r2SCAN meta-GGA run on NaRa4CuO10C2 (No. 121) finished: total magnetic moment per atom = 0.0 μB per atom
r²SCAN+U run on K2Mn3(HPO3)4 (R-3m) finished: total magnetic moment per atom = 0.0 μB per atom
r2SCAN meta-GGA run on HfSc2Si2 (No. 127) finished: total magnetic moment per atom = 0.1 μB per atom
r²SCAN+U run on Ra2PuO10P2 (No. 12) finished: total magnetic moment per atom = 0.1 μB per atom
r2SCAN meta-GGA run on AmBe2Si2O7 (No. 31) finished: total magnetic moment per atom = 0.6 μB per atom
r²SCAN+rVV10 run on Sr2YNpS6 (P21/c) finished: total magnetic moment per atom = 0.0 μB per atom
r²SCAN+U+rVV10 run on MoAgCsBr6 (No. 5) finished: total magnetic moment per atom = 0.0 μB per atom
r²SCAN+rVV10 run on Ni(IO3)2·4H2O (P21/c) finished: total magnetic moment per atom = 0.1 μB per atom
r²SCAN+U run on K2Ni2CoO6 (C2/m) finished: total magnetic moment per atom = 0.0 μB per atom
r²SCAN+U run on cubic double perovskite WMnSr2O6 finished: total magnetic moment per atom = 0.0 μB per atom
r2SCAN meta-GGA run on Fe3La (No. 166) finished: total magnetic moment per atom = 1.7 μB per atom
r2SCAN meta-GGA run on Co12Mn5Y2 (No. 166) finished: total magnetic moment per atom = 1.9 μB per atom
r²SCAN+U run on PuKRbF6 (No. 163) finished: total magnetic moment per atom = 0.4 μB per atom
r2SCAN meta-GGA run on VTiMnSe2S2 (No. 8) finished: total magnetic moment per atom = 0.0 μB per atom
r2SCAN meta-GGA run on Np2Sr2N5 (No. 46) finished: total magnetic moment per atom = 0.0 μB per atom
r2SCAN meta-GGA run on In3CeNa4S8 (No. 166) finished: total magnetic moment per atom = 0.1 μB per atom